Computed values

crystal  space group  case  functional  result
B₃N₂P  I-4m2  -  r2SCAN  volume 7.7 Å³ per atom
ThSrBr₆  R-3  +1% biaxial strain in the (0001) plane  r2SCAN  lowest optical phonon at the zone centre (negative if imaginary) 37.15 cm⁻¹; mean electronic relative permittivity 3.126; long-wavelength refractive index (mean over directions) 1.768; birefringence (extraordinary less ordinary index) 0.008